Calculated properties

Sr4Au3Bi in No. 139, substitutional Ag on the Au site (Ag_{Au}) (site 1 of 2), 1 in 15 | DFT-PBEsol | ΔE_sub: 0.76 eV
ScAs3S6 in No. 11, substitutional P on the S site (P_{S}) (site 2 of 6), 1 in 24 | MACE-MPA-0+D3(BJ) (machine-learned potential) | ΔE_sub: 1.15 eV
Pt2CuAl in No. 139, substitutional Sn on the Al site (Sn_{Al}), 1 in 8 | DFT-HSE06 (remark: doubtful) | ΔE_sub: 1.53 eV
Mg4Ag3Ga in No. 123, substitutional Sn on the Mg site (Sn_{Mg}) (8-fold site), 1 in 16 | PET-OMAD-S (machine-learned potential) | ΔE_sub: 0.39 eV
HfCo6Ge4Si2 in No. 149, substitutional Zn on the Ge site (Zn_{Ge}) (site 1 of 3), 1 in 12 | DFT-PBEsol | ΔE_sub: 0.72 eV
thortveitite-type In2Ge2O7, substitutional P on the In site (P_{In}), 1 in 6 | DFT-r2SCAN | ΔE_sub: 2.86 eV
TiSnSe4 in P-3m1, Ta substituting for Ti, 1 in 6 | HSE06+D3(BJ) | ΔE_sub: 1.37 eV
LaAuO3 in No. 11, substitutional Zn on the Au site (Zn_{Au}), 1 in 6 | DFT-r2SCAN (remark: doubtful) | ΔE_sub: -1.08 eV